| compound | system | functional | remark | BE(Sb 3d5/2) relative to E_vac of the surface prior to adsorption (single-line experimental calibration) [eV] |
|---|---|---|---|---|
| hydroxylated (-111) face of monoclinic-phase HfO2 bearing 2.3 terminal and 2.3 bridging OH groups per square nanometer | Sb atom (in C4H12N2Sb; bonded to 2 N, and to O of the surface) of the adsorbed product of the step O-H* + Sb(NMe2)3 → O-Sb(NMe2)2* + HNMe2, adsorbate coverage of 0.76 per nm² | HSE06 ΔSCF on r2SCAN+rVV10 geometries | its lab check passed, but had no case like this; its calibration, in a metal, may not carry over; the product may have lower forms; less sure, as electrons probably drifted into a level that the hole pulls down | 535.40 |
| silanol-terminated SiO2 (α-cristobalite, (101) face) with 4.9 single ≡Si–OH sites per nm² | Sb atom (in C8H23OSb2Si2; bonded to 2 Si and Sb) of the adsorbed product of the step O-Sb(OEt)2* + Sb(SiMe3)3 → O-Sb(OEt)(Sb(SiMe3)2)* + SiMe3(OEt) (earlier: Sb(OEt)3 binds at O-H and loses OEt as EtOH), adsorbate coverage of 0.61 per nm² | PBEsol ΔSCF on r2SCAN+rVV10 geometries | its lab check passed, but had no case like this; its calibration, in a metal, may not carry over; the product may have lower forms; less sure, as electrons probably drifted into a level that the hole pulls down | 533.50 |